Calculated properties

formula  system  functional  remark  total energy relative to the wurtzite-structure film [meV per formula unit]
layered hexagonal GaN doped with 33.3 cat% Y, held flat  εxx = εyy = +1% referred to the wurtzite phase's (0001) plane, one SQS realization, Ga32Y16N48  r2SCAN+rVV10  not checked against measurements  289.8